Simulation summary

## elementary step BH3* ⟶ BH2* + H* on an Ir(211) surface precovered with hexafluoroacetylacetonate at 1.6 nm⁻², 1.82 nm² cell, hfac: hexafluoroacetylacetonate
rev-vdW-DF2 results
remark: this method missed its lab check on clean surfaces' barriers; an adsorbed state may be short-lived; no saddle, as the path falls straight to the products; a reactant or product has no intact minimum; further bonds break past the saddle
proposed-path E_max relative to infinitely separated product adsorbates: 0.13 eV